Formula  Symmetry  Method  Calculated energy band gap [eV]  observed
Na<sub>2</sub>B<sub>12</sub>H<sub>12</sub>  P2<sub>1</sub>/c, #14  HSE06 hybrid DFT  6.76  -
BaB<sub>2</sub>Se<sub>4</sub>  Cccm, #66  HSE06 hybrid DFT  2.54  -
ZrSe<sub>3</sub>  P2<sub>1</sub>/m, #11  HSE06 hybrid DFT  0.69  optical gap = 1.25 eV (ZrSe3 type)
K<sub>2</sub>Sn<sub>2</sub>S<sub>5</sub>  C2/c, #15  HSE06 hybrid DFT  2.40  band gap = 2.36 eV (monoclinic)
inverse perovskite Sc<sub>3</sub>AlN  -  r2SCAN meta-GGA  0.00  -
AuAsS  P21/c  HSE06 hybrid DFT  0.40  -
MgAl<sub>2</sub>GeN<sub>4</sub>  I-42m, #121  HSE06 hybrid DFT  4.70  -
SbAsSe<sub>3</sub>  Pnma, #62  an optimally tuned hybrid with spin-orbit coupling  0.77  -